First-principles data

[GGA-PBE] Sb2SeTe2 (space group Cm, No. 8) (remark: doubtful: the gap is so narrow that the bands may be inverted): mean electron mass = 0.38 m_e
[r²SCAN+rVV10] ordered ScTa0.5Nb0.5N2O (space group Amm2, No. 38): mean electron mass = 0.46 m_e
[r²SCAN] ordered ZnS0.25Se0.25Te0.5 (space group Cm, No. 8): mean electron mass = 0.13 m_e
[revPBE] Sc2BiAlO6 (space group R-3): mean electron mass = 1.65 m_e
[revPBE] ordered Zn0.5Hg0.5In2S4 (space group F-43m, No. 216): mean electron mass = 0.08 m_e
[PBE+D3(BJ)] HfSSe (space group C2/m, No. 12) (remark: doubtful): mean electron mass = 0.43 m_e
[GGA-PBEsol] Li4S3O (space group P3m1, No. 156): mean electron mass = 0.53 m_e
[r²SCAN+rVV10] r-boron nitride (space group R3m, No. 160), atomically thin sheet, 4 monolayers: mean electron mass = 0.47 m_e
[RPBE] CsLaNF (space group R3m, No. 160): mean electron mass = 0.68 m_e
[GGA-PBE] Na2PNbS6 (space group R3, No. 146): mean electron mass = 0.85 m_e
[GGA-PBE] YSc2In2N5 (space group C2/m): mean electron mass = 0.49 m_e
[vdW-DF-cx] ordered In0.5GaAl0.5O3 (space group R3, No. 146): mean electron mass = 0.24 m_e
[LDA] ordered Hf0.5Zr0.5S2 (space group C2/m, No. 12), atomically thin sheet, 2 monolayers (remark: doubtful): mean electron mass = 0.44 m_e
[vdW-DF-cx] LaYAg2W4O16 (space group C2, No. 5): mean electron mass = 1.23 m_e
[PBE+D3(BJ)] rhombohedral diantimony tritelluride (space group R-3m, No. 166), atomically thin sheet, 2 monolayers: mean electron mass = 0.09 m_e
[GGA-PBE] LaScNb2O8 (space group I-4) (remark: doubtful): mean electron mass = 2.15 m_e